{"compound": "bare NiSi (010) substrate (Pnma axes, b < a, c)", "system": "surface Ni atom (bonded to 4 Si, and to C and Pt of the adsorbate; 0.3 Å above the adsorbate-free surface's top heavy atom) beside reacted Pt(MeCp)Me3 (split into C2H6Pt (on Ni and Si), C6H7 (on Ni and Si) and CH3 (on Si)), coverage 0.89 per nm²", "method": "RPBE ΔSCF on r2SCAN+rVV10 geometries", "remark": "its lab check passed, but had no case like this; the thin slab distorts; the surface is metastable, as it has a lower form; other products may be lower", "Ni 2p3/2 chemical shift referenced to the substrate's own Ni 2p3/2 line [eV]": -0.84}
{"compound": "cubic gallium monophosphide", "system": "Te(P)–Va(Ga) pair, charge +1, spin 3/2, about C3v symmetry, nucleus: Te with 3 Ga at 2.68 Å, part of the defect, 3.52 Å from the atom with the most spin", "method": "DD-PBE0 on HSE06 geometries", "remark": "the ground state is unsure; the isotropic part lacks core polarization", "isotropic ¹²⁵Te hyperfine coupling a [MHz]": -603, "anisotropic ¹²⁵Te hyperfine constant b (A∥ = a + 2b) [MHz]": -51.6}
{"compound": "α-cristobalite SiO2(101) with a single-silanol density of 4.9 nm⁻²", "system": "reaction O-GeH3* + NH3 → O-GeH2(NH2)* + H2 (co-reactant's ligand exchange; following O-H* + Ge2H6 → O-GeH3* + GeH4; the grafted Ge is bonded to one O of the surface; GeH3 = germyl), 1.63 nm² cell", "method": "HSE06-D3(BJ)//r2SCAN+rVV10", "post-reaction slab LUMO (vs. vacuum, any volatile product removed) [eV]": -0.93}
{"compound": "clean (-111)-oriented monoclinic ZrO2 surface", "system": "C atom (bonded to 2 H, C and Al, and to Zr of the surface) of intact adsorbed AlEt3, coverage 0.75 per nm²", "method": "r2SCAN+rVV10", "shortest C–H bond length [Å]": 1.10, "d_max(C–H) [Å]": 1.11, "C-C bond distance [Å]": 1.53, "C–Al bond length [Å]": 2.10, "C–Zr(surf) bond length [Å]": 2.68, "vertical offset Δz from the highest non-H atom of the pre-adsorption surface [Å]": 1.8}